Q: What does RPBE at r²SCAN's lattice give for In on Ga's site next to Li on Ga's site in wurtzite GaN [P63mc] (charge -2, Cs symmetry)?
A: The interatomic distance d_Li–N from the defect Li, averaged over 4 adjacent N atoms is 1.989 Å.